Computed values

Compound & Case & Method & Remark & Ec − ε(+/0) [eV] & Ec − ε(0/−) [eV] & ε(+/0) − Ev [eV] & ε(0/−) − Ev [eV] \\
\hline
N_O in a-InGaZnO4 & at an O site originally bonded to Ga at 1.92 Å, Zn at 2.00 Å, Ga at 2.11 Å, In at 2.25 Å & DD-PBE0 & a learned potential made the glass; not checked against measurements, and a related check on crystals missed; a single hole may be bound too weakly; one site in one model & 1.29 & 1.55 & 2.07 & 1.81 \\